DFT results

SrSnO<sub>2</sub> (P4mm) by rVV10 (remark: without LO-TO splitting) => highest Γ-point phonon frequency 364 cm^-1